Formula	Space group	System	lab value	Functional	Remark	Result
orthorhombic Ba2SiO4	-	vanadium incorporated on the Si sublattice, 1 of 4 replaced	-	HSE06	-	unit-cell parameter a 7.539 angstrom; unit-cell edge length b 5.849 angstrom; cell length c 10.36 angstrom; mean dopant-site bond length (CN = 4) 1.768 angstrom; change in cell volume per atom 1.896 %
Pb6S5	#12	-	-	PBEsol	-	unit-cell parameter a 7.080 angstrom; unit-cell edge length b 12.29 angstrom; cell length c 7.160 angstrom; mass density 7.928 g cm⁻³; avg. NN distance rNN 2.910 angstrom; lattice angle β of the conventional cell 109.3 deg
BaSrO2	P-6m2	Cl substituting for O, 1 in 18	-	r2SCAN	-	unit-cell parameter a 3.700 angstrom; cell length c 6.513 angstrom; mean dopant-site bond length (CN = 6) 2.909 angstrom; change in cell volume per atom 3.083 %
Mg5Zn4	#139	-	-	r2SCAN	-	unit-cell parameter a 8.743 angstrom; cell length c 4.225 angstrom
β-BiI	C2/m	Se substituting for I (site 2 of 2), 1 in 12	-	r2SCAN+D3(BJ)	-	unit-cell parameter a 14.62 angstrom; unit-cell edge length b 4.354 angstrom; cell length c 10.68 angstrom; mean dopant-site bond length (CN = 2) 2.738 angstrom; change in cell volume per atom -2.389 %
wolframite-type NiMoO4	-	Bi incorporated on the Ni sublattice (Bi_Ni), 1 of 4 replaced	-	r2SCAN	not the ground state	unit-cell parameter a 4.747 angstrom; unit-cell edge length b 5.700 angstrom; cell length c 5.007 angstrom; mean dopant-site bond length (CN = 6) 2.282 angstrom; change in cell volume per atom 7.611 %
MgMoO4	#15	N incorporated on the O sublattice (N_O) (2-fold site), 1 of 24 replaced	-	r2SCAN+D3(BJ)	-	unit-cell parameter a 6.312 angstrom; unit-cell edge length b 12.00 angstrom; cell length c 4.836 angstrom; avg. dopant–NN distance 1.813 angstrom; change in cell volume per atom -0.122 %
BiIn3Te6	-	two-dimensional crystal	-	r2SCAN	-	unit-cell parameter a 4.261 angstrom; unit-cell edge length b 12.77 angstrom; height difference Δz between the highest and lowest atoms 10.89 angstrom
PbTiO3	P21/m	-	-	HSE06	-	unit-cell parameter a 6.231 angstrom; unit-cell edge length b 3.834 angstrom; cell length c 6.823 angstrom
Au6Ag	#123	-	-	r2SCAN	-	unit-cell parameter a 4.022 angstrom; cell length c 8.138 angstrom
Ba2Mg3AlGe4	#115	As incorporated on the Ge sublattice (As_Ge) (site 1 of 3), 12.5% As-doped	-	r2SCAN	-	unit-cell parameter a 4.710 angstrom; cell length c 10.93 angstrom; change in cell volume per atom 0.306 %
Mg2Co2Ge	#12	-	-	PBEsol	-	unit-cell parameter a 8.319 angstrom; unit-cell edge length b 8.317 angstrom; cell length c 4.194 angstrom
Mg14SiSb	P-6m2	-	-	r2SCAN	-	unit-cell parameter a 6.245 angstrom; cell length c 10.27 angstrom
Pb3Zn2S5	#12	-	-	r2SCAN	-	unit-cell parameter a 15.51 angstrom; unit-cell edge length b 4.128 angstrom; cell length c 10.15 angstrom
pyrochlore La2Ir2O7	-	-	-	r2SCAN	-	unit-cell parameter a 10.49 angstrom
In2AlF6	#12	-	-	r2SCAN	-	unit-cell parameter a 7.871 angstrom; unit-cell edge length b 7.199 angstrom; cell length c 4.763 angstrom; mass density 4.950 g cm⁻³; avg. NN distance rNN 1.871 angstrom; lattice angle β of the conventional cell 112.9 deg
Fr2NaAsBr6	#225	Ti incorporated on the As sublattice (Ti_As), 1 of 4 replaced	-	r2SCAN	-	unit-cell parameter a 11.15 angstrom; mean dopant-site bond length (CN = 6) 2.604 angstrom; change in cell volume per atom -0.595 %
Ge3Bi11SeTe21	P31m	-	-	r2SCAN+rVV10	-	unit-cell parameter a 7.548 angstrom; cell length c 24.11 angstrom
SnGe15	R3m	-	-	r2SCAN	-	unit-cell parameter a 4.057 angstrom; cell length c 79.45 angstrom
Se18S8I	C2	middle pair	-	r2SCAN+D3(BJ)	-	unit-cell parameter a 20.33 angstrom; unit-cell edge length b 14.09 angstrom; cell length c 12.36 angstrom; shortest I···I pair distance d_min 4.882 angstrom
RhPtCuAl	F-43m	-	-	r2SCAN	-	unit-cell parameter a 5.969 angstrom
hexagonal delafossite ScCuO2	-	Nb incorporated on the Sc sublattice (Nb_Sc), 1 of 8 replaced	-	r2SCAN	-	unit-cell parameter a 3.219 angstrom; cell length c 11.38 angstrom; mean dopant-site bond length (CN = 6) 2.139 angstrom; change in cell volume per atom 0.379 %
MgPdF6	#148	-	a = 4.98, c = 13.48 Å (LiSbF6 type), density = 4.21 g/cm³ (LiSbF6 type, X-ray)	r2SCAN	-	unit-cell parameter a 4.953 angstrom; cell length c 13.55 angstrom; mass density 4.236 g cm⁻³; avg. NN distance rNN 1.923 angstrom; closest atom–atom distance 1.914 angstrom
Ba4SbTe2Cl	#139	F incorporated on the Cl sublattice (F_Cl), 1 of 5 replaced	-	r2SCAN	-	unit-cell parameter a 6.981 angstrom; cell length c 14.04 angstrom; change in cell volume per atom 0.409 %